Computed values

Σ3 [1-10] tilt ATGB in fcc Ag with (110) and (114) terminating planes
functional: r2SCAN meta-GGA
radius of the largest interstitial hole, to the nearest nucleus: 2.18 Å

Si-terminated C54-TiSi2(111) surface with adsorbed cyclo[CH(SiCl)CHCHCHCH]
functional: r2SCAN+rVV10//rev-vdW-DF2
remark: the same calculation in rev-vdW-DF2 missed its lab check; some starts fell apart, so it may be short-lived
formation energy (against HCl(g), SiH4(g), CH4(g) and H2(g)): 5.17 eV

a-InGaZnO4 (cooling rate 270 K/ps), O atom (bonded to 3 Ga at 1.80 to 1.99 Å), melt-quench model no. 7, without defects
functional: LAK on r2SCAN geometries
remark: such values missed their lab check; a learned potential made the glass
quadrupole coupling C_Q of ¹⁷O: 4.22 MHz

gas-phase reaction SbEt3 → SbEt2 + Et
functional: CCSD(T)//PBE0-D3(BJ)
bond dissociation enthalpy at 298 K: 237.2 kJ/mol

reaction RuOF4(g) + 1/2 chd(g) → Ru(s) + 1/3 C6H6(g) + CF2O(g) + 2 HF(g), chd: 1,3-cyclohexadiene
functional: ωB97M-V with measured sublimation enthalpies
remark: this method missed its lab check
reaction enthalpy at 298 K: -5.07 eV

polar Pca2₁ phase of HfO2 with 12.5 cat.% Ti, mechanically free, single Hf28Ti4O64 SQS, monodomain, long axis as 1, polarization as 3, sign of P taken from the fluorite reference
functional: DFT (PBEsol)
remark: not checked against measurements
elastic constant C11: 325 GPa
elastic constant C22: 384 GPa
elastic constant C33: 373 GPa
elastic constant C23: 118 GPa
elastic constant C13: 85 GPa
elastic constant C12: 121 GPa

HfO2 + 6.25 at.% Al (cation basis), orthorhombic Pbca, antipolar, with 1.56% of O sites empty to balance the dopant charge, epitaxially strained to the (001) plane of the polar phase at -2% biaxial strain, in its own lowest-energy orientation, single Hf30Al2O63 SQS
functional: r2SCAN meta-GGA
remark: not checked against measurements
energy relative to the polar Pca21 film: -16.0 meV per formula unit

amorphous sp²-BN, one Xe atom
functional: transition-state theory on r2SCAN on r2SCAN+rVV10 geometries
remark: not checked against measurements; the glass is a bond-switching model; uncertain by an order of magnitude or more; a real film may be far more permeable
log10 of the permeability in mol/(m s Pa) (dilute gas, 25 °C, median over 5 cells): -103.0
log10 of the permeability in mol/(m s Pa) (dilute gas, 200 °C, median over 5 cells): -70.2
log10 of the permeability in mol/(m s Pa) (dilute gas, 400 °C, median over 5 cells): -53.6

clean (111) surface of rhodium, C atom (in CH3; bonded to 3 H, and to 3 Rh of the surface) of reacted AlMe2(OiPr) (split into C4H10AlO (on Rh) and CH3 (on Rh)), surface coverage 1.01 nm⁻²
functional: RPBE ΔSCF on r2SCAN+rVV10 geometries
remark: its lab check passed, but had no case like this; other products may be lower
core-level C 1s binding energy (from the Fermi level, calibrated to one measured line): 284.16 eV

TiN(001)/m-ZrO2(010)/TiN(001) stack with 5.5 extra O atoms per nm², Zr atom (bonded to 6 O at 2.05 to 2.15 Å; 3.5 Å from the defect's centre; 3.4 Å into the monoclinic ZrO2(010) from the electrode's outer plane) at La on Zr's site (2.8 Å into the monoclinic ZrO2(010) from the electrode's outer plane) in a stack
functional: PBEsol ΔSCF on r2SCAN geometries
remark: atoms' shifts narrowly missed their lab check; one small model of the interface; includes a wider rearrangement of the stack; a final state screened by an electron from the metal, up to 1 eV under the poorly screened one; the shift's zero is unsure by a few tenths of an eV
core-level Zr 3d binding-energy shift (relative to the mean line 3 to 5.5 Å from the metal in the monoclinic ZrO2(010) without the defect): -0.15 eV
initial-state part of the Zr 3d shift (relative to the mean line 3 to 5.5 Å from the metal in the monoclinic ZrO2(010) without the defect): -0.05 eV
final-state (screening) part of the Zr 3d shift (relative to the mean line 3 to 5.5 Å from the metal in the monoclinic ZrO2(010) without the defect): -0.10 eV

gaseous OsBr4⁺, doublet, cation of: osmium tetrabromide
functional: ωB97X-D3(BJ)
Hirshfeld charge on the Os atom: 0.37 e
Hirshfeld charge on each Br atom: 0.16 e
Hirshfeld spin population on the Os atom: 0.57
Hirshfeld spin population on each Br atom: 0.11

EtCOOH adsorbed on Si0.5Ge0.5(100)-(2×1), with one H on each dimer atom, coverage 0.82 per nm², reacted: C3H7O2 (with H from the surface, on Si)
functional: HSE06-D3//r2SCAN+rVV10
remark: not checked against measurements; one random arrangement of the alloy; other products may be lower
reactive adsorption energy from the gas (negative if exothermic): -1.19 eV